Computed values

We ran r2SCAN on B2FeMn (space group Amm2) and found that its logarithmic volume derivative of the magnetic moment is 1.15 and its bulk modulus −V(∂P/∂V) is 238 GPa. We ran r2SCAN on La2Pt4ZnAs3 (space group P-4m2) and found that its volume is 19.5 Å³/atom. When CaN10Si7 (space group Pc) is calculated with r2SCAN, the hole eff. mass (b direction) is 2.5 m_0, the effective mass of holes normal to the (100) plane is 3.4 m_0 and the effective hole mass along the crystallographic c axis is 6.0 m_0. When C26H24CoN10O4S4 (space group P-1) is calculated with r²SCAN+rVV10, the saturation magnetization is 0.049 T. We ran r²SCAN+rVV10 on C3H4F3NO (space group P21/c) and found that its occupation n_2p per N atom is 3.8, its VBM-referenced center of mass of the occupied N 2p partial DOS is -4.87 eV, its occupation n_2p per F atom is 5.3 and its VBM-referenced center of mass of the occupied F 2p partial DOS is -5.52 eV. We ran r2SCAN on Mo8Nb2V (space group P1) and found that its bulk modulus is 247 GPa. We ran r2SCAN on CaGa3GeNi (space group I4mm) and found that its ΔHf is -0.42 eV per atom. When C6H18FeHgN4S5Sb2 (space group P-1) is calculated with r²SCAN+rVV10, the 44 component of the elastic stiffness tensor in Voigt notation is 6.4 GPa, the 55 component of the elastic stiffness tensor in Voigt notation is 6.6 GPa, the 66 component of the elastic stiffness tensor in Voigt notation is 8.3 GPa, the 14 component of the elastic stiffness tensor in Voigt notation is 0.1 GPa, the 15 component of the elastic stiffness tensor in Voigt notation is -1.6 GPa and the 16 component of the elastic stiffness tensor in Voigt notation is -0.2 GPa. We ran r2SCAN on FePd4Ti (space group Cmmm) and found that its reflectance at 450 nm is 64 %, its reflectance at 550 nm is 59 %, its reflectance at 633 nm is 61 % and its reflectance at 650 nm is 61 %. When Br6CeCsIn2 (space group R3) is calculated with r²SCAN+U, the Vzz(Cs) is 3.72 ×10²¹ V/m², the ηQ(Cs) is 0.00, the magnitude of e²qQ/h at the Cs site is 0.308 MHz and the highest ν_NQR(Cs) is 0.066 MHz. When ScNbNi4Al2 (space group P4/mmm) is calculated with r2SCAN, the ΔHf is -0.56 eV per atom. We ran r2SCAN on Al11Hf5 (space group P4mm) and found that its volume is 17.3 Å³/atom. We ran r2SCAN on F2OSn2 (space group P42/nmc) and found that its me* is 0.62 m_0. We ran r²SCAN+rVV10 on AuBi2Te (space group R-3m) and found that its reflectance at 450 nm is 80 %, its reflectance at 550 nm is 81 %, its reflectance at 633 nm is 84 % and its reflectance at 650 nm is 85 %. We ran r²SCAN+rVV10 on C12H4F6 (space group C2/c) and found that its minimum C–H interatomic distance is 1.08 Å, its minimum C–F interatomic distance is 1.34 Å and its shortest C–C distance is 1.38 Å. We ran r2SCAN on ScCuP2 (space group P4/nmm) and found that its density is 4.72 g/cm^3.